Formula  Space group  System  Functional  Remark  Result
diamond cubic Si  Fd-3m  interstitial C next to interstitial F, charge 0, spin 1/2, about Cs symmetry, nucleus: Si with 1 C at 1.85 Å and 3 Si at 2.34 to 2.46 Å, 1.85 Å from the atom with the most spin  HSE  sensitive to the k-mesh  ∫(ρ↑ − ρ↓) dV over the atom's Voronoi cell 0.008 electrons; PAW-sphere s spin population of the atom -0.004 electrons; local p-channel spin population (PAW-sphere projection) -0.012 electrons; N_d↑ − N_d↓ in the atom's PAW sphere 0.011 electrons
alpha-quartz silica  -  iron dopant on a silicon site (Fe_Si), charge -1, spin 5/2, about C2 symmetry, nucleus: Si with 4 O at 1.58 to 1.63 Å, 3.15 Å from the atom with the most spin, mean of 2 alike  r2SCAN on HSE06 geometries  -  ∫(ρ↑ − ρ↓) dV over the atom's Voronoi cell 0.016 electrons
monoclinic HfO2  P21/c  Mg on Hf's site next to a vacancy of O, charge +1, spin 1/2, on the O site with 3 Hf at a mean 2.08 Å, about C1 symmetry, nucleus: Hf with 7 O at 2.02 to 2.24 Å, 2.18 Å from the atom with the most spin  PBEsol on HSE06 geometries  this charge is never the stable one  ∫(ρ↑ − ρ↓) dV over the atom's Voronoi cell -0.009 electrons
3C-SiC  F-43m  vacancy of C next to interstitial H, 3C polytype, charge 0, spin 1/2, about C2v symmetry, nucleus: C with 4 Si at 1.89 Å, 1.89 Å from the atom with the most spin, mean of 2 alike  r2SCAN on HSE06 geometries  -  ∫(ρ↑ − ρ↓) dV over the atom's Voronoi cell 0.049 electrons
c-indium(III) oxide  -  zinc dopant on an indium site (Zn_In), charge +1, spin 1, on the In site with 6 O at a mean 2.19 Å, about C2 symmetry, nucleus: In with 6 O at 2.13 to 2.29 Å, 4.79 Å from the atom with the most spin, mean of 2 alike  PBEsol on HSE06 geometries  a lower, rearranged state exists  ∫(ρ↑ − ρ↓) dV over the atom's Voronoi cell 0.002 electrons
beta-silicon nitride  P6₃/m  gold dopant on a silicon site (Au_Si), charge -2, spin 1/2, about C1 symmetry, nucleus: Si with 4 N at 1.65 to 1.75 Å, 3.17 Å from the atom with the most spin  HSE  -  ∫(ρ↑ − ρ↓) dV over the atom's Voronoi cell 0.006 electrons; local p-channel spin population (PAW-sphere projection) 0.001 electrons; N_d↑ − N_d↓ in the atom's PAW sphere 0.003 electrons
zinc-blende GaP  F-43m  vacancy of Ga next to a vacancy of P, charge +2, spin 1, about Cs symmetry, nucleus: P with 4 Ga at 2.36 to 2.37 Å, 3.89 Å from the atom with the most spin, mean of 2 alike  PBEsol on HSE06 geometries  -  ∫(ρ↑ − ρ↓) dV over the atom's Voronoi cell 0.039 electrons